We ran DD-r2SCANH on AgNO3 (R-3c, rhombohedral) and found that its calculated VBM–CBM gap is 4.9 eV.